DFT results

crystal; space group; system; theory; remark; result
CuGeIn2Sr; I4mm, #107; -; PET-MAD-S 1.6 (machine-learned potential); -; "C44 36.42 GPa; polycrystalline Poisson's ratio ν (Hill average) 0.262; aggregate compressional wave velocity V_P 3.997 km/s; polycrystalline shear wave velocity 2.270 km/s; θ_D from the mean sound velocity 264.8 K"
CoCu; Amm2, #38; -; PBEsol; without LO-TO splitting; maximum zone-center phonon frequency (no LO-TO splitting) 287 cm⁻¹
BrNaO6Pd; P312, #149; -; r²SCAN; -; "crystallographic density D_x 4.595 g cm⁻³; average nearest-neighbor distance ⟨d_NN⟩ 1.889 angstrom; length of lattice vector a 4.980 angstrom; unit-cell edge length c 5.136 angstrom; avg. NN distance at the Na site (6 neighbors) 2.388 angstrom"
chalcopyrite cadmium silicon arsenide; -; -; PET-OMAD-S (machine-learned potential); -; incompressibility 65 GPa
As4CuZr2; P-4m2, #115; -; MACE-MPA-0 (machine-learned potential); -; frequency of the lowest Γ-point optical mode (negative values denote imaginary frequencies) 82.61 cm⁻¹
BrCsF2; R-3m, #166; -1.5% biaxial strain parallel to (0001); RS-DDH; -; calculated minimum direct band gap 6.875 eV
Al4CN2O; I-42m, #121; -; RPA@r²SCAN; -; enthalpy of formation -1.5 eV atom⁻¹
CdMgSeTe2Zn; C2, #5; -; r²SCAN; -; static k value 9
F6NO2Pt; Cmmm, #65; at p = 6 GPa; BLYP+SOC; doubtful: the run may have ended in a false, metastable or unconverged electronic or spin state; "mean density of states in a window of roughly ±0.2 eV centred on E_F 0.509 states/eV per atom; largest on-site spin moment 0.063 μB; largest magnitude of the atomic orbital moment μ_L 0.117 μB"
AlNi3Ti2; P4/mmm, #123; -; HISS; -; average volume per atom 13 Å³ per atom
NbPdS2; R-3m, #166; -; SOGGA; -; "mean density of states in a window of roughly ±0.2 eV centred on E_F 0.294 states/eV per atom; ⟨v_F⟩ 5.106 10⁵ m/s"
Au4Sc3Zr; I4mm, #107; -; rev-vdW-DF2; doubtful: it includes the strain energy of another functional's geometry; enthalpy of formation -0.6 eV atom⁻¹